Computed values

Q: What does HISS give for interstitial H near the interface of GeO2 on Ge(111) (5.8 Å into the amorphous GeO2 from interface 1, bonded to 1 O at charge +1, bonded to 1 O at charge -1, Fermi level at the VBM of Ge, against H2 molecules) (remark: one site in one model; the H stays a proton, with its electrons on the stack's own atoms; not checked against measurements)?
A: The ΔH_f (q = 0) is 1.27 eV.